r²SCAN run on Ni6PtW (P4/mmm, #123) finished: theoretical density = 12.98 g/cm³, avg. NN distance rNN = 2.511 Å, unit-cell parameter a = 3.605 Å, c-axis length = 7.197 Å, mean Pt-site bond distance (CN = 12) = 2.580 Å
GGA-PBEsol run on PtFe2B2 (P4/mbm, #127) finished: theoretical density = 11.44 g/cm³, avg. NN distance rNN = 2.040 Å, unit-cell parameter a = 5.558 Å, c-axis length = 3.088 Å, mean Pt-site bond distance (CN = 4) = 2.236 Å
GGA-PBEsol run on ReAu3Cu (C2/c), -3% biaxial strain in the (100) plane (remark: doubtful: the cells may differ in a second way, such as a distortion that only some of them made, so their differences needn't come from the stated change) finished: theoretical density = 18.30 g/cm³, shortest Cu–neighbor distance in the first coordination shell = 2.643 Å, largest Cu–ligand distance in the first coordination shell = 2.961 Å, strain component in the direction normal to (100) = 9.290 %
GGA-PBEsol run on Sn2Os2Pu (I4/mmm, #139) finished: theoretical density = 13.72 g/cm³, avg. NN distance rNN = 2.739 Å, unit-cell parameter a = 4.338 Å, c-axis length = 11.09 Å, mean Sn-site bond distance (CN = 5) = 2.614 Å
GGA-PBEsol run on Co3Si2 (R-3m, #166) finished: theoretical density = 6.713 g/cm³, avg. NN distance rNN = 2.302 Å, unit-cell parameter a = 4.822 Å, c-axis length = 17.17 Å, d_avg (Si site to first-shell neighbours) = 2.357 Å
r²SCAN run on SnCd3Se4 (I4/mmm) finished: theoretical density = 6.670 g/cm³, avg. NN distance rNN = 2.845 Å, unit-cell parameter a = 5.786 Å, c-axis length = 11.48 Å, mean Cd-site bond distance (CN = 6) = 2.877 Å
GGA-PBEsol run on IrGd5LaSe2 (Amm2, #38) finished: theoretical density = 9.611 g/cm³, avg. NN distance rNN = 2.956 Å, unit-cell parameter a = 3.859 Å, lattice constant b = 14.26 Å, c-axis length = 8.009 Å, d_avg (Gd site to first-shell neighbours) = 3.007 Å
r²SCAN run on Al3Co8Fe4Si (Pm-3m, #221) finished: theoretical density = 7.435 g/cm³, avg. NN distance rNN = 2.426 Å, unit-cell parameter a = 5.641 Å, mean Al-site bond distance (CN = 8) = 2.454 Å
r2SCAN+D3(BJ) run on Ge2TeSe6 (P-31m, #162) finished: theoretical density = 5.531 g/cm³, avg. NN distance rNN = 2.595 Å, unit-cell parameter a = 6.426 Å, c-axis length = 6.269 Å, mean Ge-site bond distance (CN = 6) = 2.573 Å
r2SCAN+rVV10 run on WTa3SeTe7 (R3m, #160) finished: theoretical density = 8.925 g/cm³, avg. NN distance rNN = 2.751 Å, unit-cell parameter a = 3.625 Å, c-axis length = 83.31 Å, mean Ta-site bond distance (CN = 6) = 2.785 Å
rVV10 run on V2Pt2Se5Te3 (P3m1) finished: theoretical density = 7.400 g/cm³, avg. NN distance rNN = 2.631 Å, unit-cell parameter a = 3.793 Å, c-axis length = 22.87 Å, mean V-site bond distance (CN = 6) = 2.672 Å
GGA-PBEsol run on sodium oxide (R-3m, #166) finished: theoretical density = 2.071 g/cm³, avg. NN distance rNN = 2.326 Å, unit-cell parameter a = 3.756 Å, c-axis length = 24.40 Å, mean Na-site bond distance (CN = 3) = 2.329 Å [measured: Na2O (Fm-3m): density = 2.36 g/cm³]